First-principles data

When a neutral P vacancy (site 5 of 5) in In6AlP5Sb2 (R3m) (42-atom cell, from the pure elements) is calculated with r2SCAN meta-GGA (remark: doubtful), the formation energy E_f is 2.77 eV.
When neutral C at an interstitial site in Ni2Cu3Al3 (P-62m) (24-atom cell, from the pure elements) is calculated with SevenNet-0 (machine-learned potential), the formation energy E_f is 2.07 eV.
When a neutral Ag-on-Mo antisite defect (site 3 of 3) in Mo5Ag (C2/m) (36-atom cell, Ag-rich) is calculated with HSE06 hybrid DFT (remark: doubtful: it includes the strain energy of another functional's geometry), the formation energy E_f is 1.47 eV.
We ran DFT-LDA on a neutral Se-on-S antisite defect in Mo2SSe3 (P3m1) (24-atom cell, from the pure elements) (remark: doubtful: it includes the strain energy of another functional's geometry) and found that its formation energy E_f is 0.52 eV.